Q: What does r²SCAN give for the (10-1) face of W-Al compound WAl3 (C2/m, monoclinic)?
A: The workfunction is 4.28 eV.